Crystal  Symmetry  System  Functional  Remark  E_f [eV]  measured
La2Al2I  P6_3/mmc  neutral Va_I defect, relative to the pure elements, supercell of 40 atoms  DFT (PBEsol)  -  4.05  -
GaAl3O6  R3  neutral Ga_Al defect (site 2 of 3), relative to the pure elements, supercell of 40 atoms  DFT (PBE)  doubtful: it includes the strain energy of another functional's geometry  3.18  -
SiGe5N8  Pm  neutral Va_N defect (site 7 of 8), relative to the pure elements, supercell of 28 atoms  rSCAN  doubtful: it includes the strain energy of another functional's geometry  4.81  -
1T-PtSe2  P-3m1  neutral Pt interstitial, under -2% of biaxial strain in the (0001) plane, 27-atom cell, Pt-rich  PET-OMat-S (machine-learned potential)  doubtful: it includes the strain energy of another functional's geometry  2.72  -
trigonal tellurium  -  neutral Va_Te defect, relative to the pure elements, supercell of 27 atoms  RPBE  doubtful: it includes the strain energy of another functional's geometry  0.43  Te (P3121): vacancy formation energy = 0.8 eV (single crystal, approximate, from quenched-in acceptor concentration attributed to vacancies, quenching)
Na3Ag2Cl5  Immm  neutral Na_i defect, relative to the pure elements, supercell of 30 atoms  MACE-MPA-0 (machine-learned potential)  -  -1.24  -
PtCuNi  F-43m  neutral Cu vacancy, 24-atom cell, from the pure elements  DFT (PBEsol)  -  -1.07  -
Cs2AgInBr6  I4/mmm  neutral H interstitial, 30-atom cell, from the pure elements  PET-MAD-S 1.6+D3(BJ) (machine-learned potential)  -  1.40  -